Crystal; Symmetry; System; Method; Remark; Result
(001)-oriented Si with an otherwise H-saturated 2×1 surface reconstruction; -; "reaction CH2CH(CH3)2* → H* + CH2C(CH3)2(g) (β-hydride elimination; the group's β H atom goes to the Si atom that bore the alkyl) at the two atoms of one dimer (Si-CH2CH(CH3)2 and Si-H), slab area 2.36 nm² per cell"; transition-state theory on HSE06-D3(BJ)//r2SCAN+rVV10 with a ωB97M-V cluster correction; not checked against measurements; "log10 of the rate constant of crossing the barrier in s⁻¹ (400 °C) -8.9; log10 of the rate constant of crossing the barrier in s⁻¹ (600 °C) -3.8; log10 of the rate constant of crossing the barrier in s⁻¹ (800 °C) -0.6; log10 of the rate constant of crossing the barrier in s⁻¹ (1000 °C) 1.7"
reaction Co(CH2CHCH2)(CO)3(g) + SiH3Cl(g) → CoSi(s) + 1/2 C2H4(g) + C2H2(g) + 3 CO(g) + 3/2 H2(g) + HCl(g); -; -; r2SCAN+rVV10//rev-vdW-DF2; this method missed its lab check, putting depositions too far uphill; "electronic reaction energy 4.59 eV; reaction free energy with each gas at 1 bar (200 °C) 0.97 eV; reaction free energy with each gas at 1 bar (300 °C) 0.30 eV; reaction free energy with each gas at 1 bar (400 °C) -0.36 eV"
aqueous cleavage of the Zn-O bond of Zn(OH)(H2O)2-OSn(OH)3 (a cluster model of an oxide of In, Ga, Zn or Sn, such as IGZO or ITO) by HF with H3O⁺; -; 3 more waters included explicitly, 1 mol dm⁻³ etchant with its components already associated, metal first takes up the new ligand; ωB97M-V/C-PCM//B3LYP-D4; "this method missed its lab check; the change with temperature is unreliable; the metal has fewer neighbors than in many solids, so may react far more easily than its film; the metal may hold too few waters; ωB97M-V's barriers on metals are below measured ones; forms with a further bridge, which can be much lower, were left out"; log10 of the Eyring rate per bond in s⁻¹ (80 °C, 1 mol/L of preassociated etchant) 10.6
β-Si3N4; -; Mn-on-Si substitution, charge -1, spin 2, about Cs symmetry, nucleus: Mn with 4 N at 1.85 to 1.93 Å, part of the defect and with the most spin; DD-PBE0 on HSE06 geometries; "not checked against measurements; the sign means little, as η is near 1"; quadrupole coupling eQVzz/h of ⁵⁵Mn 90.0 MHz
reaction BOI(g) → BO(g) + I(g); -; -; r2SCAN-D4//ωB97X-D3(BJ); not checked against measurements; bond dissociation energy at 0 K 3.54 eV
ZrCl4 adsorbed on bare GaN(10-10); -; coverage 1.01 per nm², intact; rev-vdW-DF2//r2SCAN+rVV10; not checked against measurements; adsorption energy (negative if bound) -3.59 eV
N dangling bond (backed by two Si) near the interface of Si3N4 on the polar faces of Al0.25Ga0.75N; -; 5.2 Å into the amorphous Si3N4 from interface 1, the metal face, (0001), of Al0.25Ga0.75N against Si3N4, total charge 0, reaction: N• + H2 → N-H + H; r2SCAN + transition-state theory with a kT/h prefactor; "one path at one site in one model; not checked against measurements"; "log10 of the zero-point-corrected forward rate per second (at 125 °C) 6.1; log10 of the zero-point-corrected forward rate per second (at 400 °C) 9.1; log10 of the zero-point-corrected reverse rate per second (at 125 °C) 5.0; log10 of the zero-point-corrected reverse rate per second (at 400 °C) 8.5"
ZrAl; Cmcm, #63; single Al self-diffusion hop by the vacancy mechanism, jump vector (0, -0.14, 0.5) in fractional coordinates, jump length 2.64 Å; RPBE; "not checked against measurements; not relaxed in its magnetic state"; energy barrier 0.95 eV
AlN; -; Ca-on-Al substitution, total magnetic moment 1 μB for q = 0 and 0 μB for q = -1; HSE; -; "mass-weighted displacement ΔQ between the charge states (0/-1) 1.48 amu^½ Å; largest displacement of an atom between the charge states (0/-1) 0.14 Å"
gas-phase reaction Ta(vinyl)Cl4 → TaCl4 + vinyl; -; -; a collision-limit estimate on ωB97M-V//PBE0-D3(BJ); not checked against measurements; "log10 of an upper bound on the high-pressure rate constant in s⁻¹ (200 °C) -9.0; log10 of an upper bound on the high-pressure rate constant in s⁻¹ (300 °C) -4.2; log10 of an upper bound on the high-pressure rate constant in s⁻¹ (400 °C) -0.8"
gaseous ScCl3(OMe2); -; name: trichloro(dimethyl ether)scandium; ωB97X-D3(BJ); -; "Hirshfeld charge on the Sc atom 0.48 e; Hirshfeld charge on each Cl atom -0.27 e; Hirshfeld charge on the dimethyl ether ligand 0.32 e"
gas-phase reaction Al(CH3CH(CH3)O)(CH3)2 + cyclo[NHSiH2NHSiH2] → Al(NHSiH2NHSiH2CH3)(CH3CH(CH3)O)(CH3); -; "second reactant: a molecular model of a silazane ring of two Si; surface modeled: silicon nitride"; r2SCAN-D4//ωB97X-D3(BJ); "not checked against measurements; the new group bends back onto the metal, which a surface may not allow; a structure keeps a stray imaginary mode"; reaction enthalpy at 298 K -168.9 kJ/mol
P42/nmc-phase HfO2 whose cation sites are 3.12% Mg and whose O sites are 1.56% vacant, the vacancies compensating the dopant; -; -1% biaxial strain relative to the polar phase's (111) plane, lowest-energy orientation for this phase, one Hf31MgO63 SQS cell; r2SCAN+rVV10; the tetragonal cell is distorted, and is tetragonal only on average; "effective coordination number of Mg 4.9; mean bond length of Mg 2.056 Å; effective coordination number of Hf 6.7; mean bond length of Hf 2.131 Å; effective coordination number of O 3.4; mean bond length of O 2.131 Å"
reactant complex of the gas-phase reaction Hf(CH3CH(CH3)O)4 + SiH3OH → Hf(CH3CH(CH3)O)3(OSiH3) + CH3CH(CH3)OH; -; "singlet; second reactant: a molecular model of a lone silanol, in its smallest model; surface modeled: silica"; PW6B95-D3(BJ)//ωB97X-D3(BJ); not checked against measurements; enthalpy at 298 K relative to the separated reactants -68.3 kJ/mol
SiBr3Cl(ads) → SiBr3(ads) + Cl(ads) on Si-terminated tetragonal MoSi2(112); -; -; rev-vdW-DF2; not checked against measurements; reaction energy (each species adsorbed separately) -1.52 eV
dimerized Ge(100)-(2×1) surface saturated with one H atom per dimer atom; -; reaction Ge-H* + Ge2H6 → Ge-GeH2(GeH3)* + H2, 10 Pa gas pressure, 1.28 nm² cell; transition-state theory on HSE06-D3(BJ)//r2SCAN+rVV10; not checked against measurements; log10 of the rate constant of desorption of the gaseous product in s⁻¹ (250 °C) 11.4